Experiment gives TaCo2Al (Fm-3m) a saturation moment per atom of 0.375 μB (L2_1). When L21 TaCo₂Al is calculated with TM, the net moment is 0.50 μB per atom.

When MgNiO₂ (space group Pmmm) is calculated with CAM-B3LYP, the net moment is 0.00 μB per atom.